Calculated properties

A (100)-oriented surface of TiNbSb (I4mm) (5.3 Å film) was studied in PBEsol, where its surface energy equals 1.97 J/m2.